First-principles data

| crystal | space group | case | functional | result |
|---|---|---|---|---|
| Sr-Al compound SrAl6 | P4/mmm, #123 | at the lattice parameters of SrGa6 | AM05 | density of states within about 0.2 eV of the Fermi energy 0.347 states/eV per atom |
| Co-Pd-Ni compound Co2Pd2Ni3 | Cm, #8 | shear strain of +4.5% between the [010] and [100] directions | OFR2 | density of states within about 0.2 eV of the Fermi energy 1.051 states/eV per atom; spin polarization ratio near the Fermi energy -75.24 %; maximum local spin moment 1.895 Bohr magnetons |